Simulation summary

Q: What does DFT-LDA give for Mg2CoIrSn2 (P-4m2) (remark: doubtful: it includes the strain energy of another functional's geometry)?
A: The energy of mixing from MgCoSn and MgIrSn in the P4/nmm structure is 10.82 meV/atom.

Task: estimate the DFT-LDA result for Mg4CoIr3Sn4 (I-42m) (remark: doubtful: it includes the strain energy of another functional's geometry).
Answer: energy of mixing from MgCoSn and MgIrSn in the P4/nmm structure 5.055 meV/atom